Simulation summary

[r²SCAN-D4//ωB97X-D3(BJ)] reactant complex of the gas-phase ligand exchange SiH3N(CH3)2 + Al(CH3)3 → SiH3CH3 + Al(N(CH3)2)(CH3)2, singlet state (remark: not checked against measurements): relative enthalpy at 298 K (vs. separated reactants) = -93.1 kJ mol⁻¹
[PBE0-D3(BJ)//ωB97X-D3(BJ)] reactant complex of the gas-phase ligand exchange Ru(EtCp)2 + AlCl3 → Ru(EtCp)Cl + Al(EtCp)Cl2, singlet state (remark: not checked against measurements): relative enthalpy at 298 K (vs. separated reactants) = -77.8 kJ mol⁻¹